DFT results

We ran PBEsol on ZrTiSi4 in Amm2 (at 12 GPa) and found that its mean atomic volume is 14.0 Å3/atom.
We ran LDA on titanium disulfide in P-3m1 (biaxial ε∥ = +2%, (0001) plane) (remark: doubtful) and found that its DOS near EF (about ±0.2 eV) is 0.179 states/eV per atom.
We ran PBEsol on a freestanding sheet of Sn3HfSe8 (isotropic in-plane strain of +2%) (remark: doubtful: the gap is so narrow that the bands may be crossed or inverted) and found that its computed lowest direct bandgap is 0.589 eV.
We ran SevenNet-l3i5 (machine-learned potential) on Zn4Mg3O7 in R3m (R3m-type order, 29% pairs of dissimilar atoms) and found that its mean atomic volume is 12.3 Å3/atom.
We ran GFN1-xTB (tight binding) on platinum disulfide in P-3m1 (+2% biaxial strain parallel to (0001), zero out-of-plane strain) and found that its lowest optical phonon frequency at Γ (imaginary shown as negative) is -94.98 cm⁻¹.
When GeSSe in P3m1 is calculated with r2SCAN+D3(BJ), the second-order elastic constant C33 is 32.55 GPa and the second-order elastic constant C44 is 9.92 GPa.
When Pd6GeSi2 in P-62m is calculated with PBEsol, the DOS near EF (about ±0.2 eV) is 0.203 states/eV per atom.
When FeMn2Te3 in R-3c (P = 8 GPa) is calculated with PBE, the DOS near EF (about ±0.4 eV) is 0.984 states/eV per atom, the spin polarization near the Fermi level is -26.43 % and the maximum atom-resolved spin moment is 1.766 Bohr magnetons.
When KAgH2O2 in Pm is calculated with PBE, the ρ is 3.471 g/cm³, the nearest-neighbor distance averaged over all atoms is 1.483 angstrom, the unit-cell parameter a is 3.256 angstrom, the cell parameter along the b axis is 4.085 angstrom, the c-axis lattice parameter is 6.703 angstrom and the lattice angle β of the conventional cell is 103.7 degrees.
We ran PBE on Pb6S3SeTe2 in C2/m and found that its heat of formation is -0.49 eV atom⁻¹.
We ran GFN1-xTB (tight binding) on GaAl2As3 in I-4m2 (+3% biaxial strain parallel to (110), zero out-of-plane strain) and found that its strain energy is 15.87 meV/atom and its mean in-plane normal stress in the tension-positive convention is 3.442 GPa.
We ran RPBE on Sb2Hf2O7 in Fd-3m and found that its CBM effective mass is 0.49 m_0.
We ran CHGNet 0.3.0 (machine-learned potential) on CuFeV4O12 in P-1 (-1% uniaxial strain along [100]) and found that its mean atomic volume is 13.3 Å3/atom.
When InAlO3 in R3c is calculated with MACE-MPA-0 (machine-learned potential), the Hill shear modulus is 91.26 GPa, the isotropic Young's modulus in the Voigt–Reuss–Hill (VRH) scheme is 231.6 GPa, the second-order elastic constant C11 is 344.3 GPa, the second-order elastic constant C12 is 148.3 GPa, the second-order elastic constant C13 is 84.71 GPa and the second-order elastic constant C33 is 231.5 GPa.
We ran LDA on manganese tetraboride in Immm (AFM stacking of FM (110) layers) and found that its net magnetization is 0.00 μ_B/atom.
When AlRuLa2O6 in P4/mmm (P = 5 GPa) is calculated with PBEsol (remark: doubtful), the net magnetization is 0.01 μ_B/atom.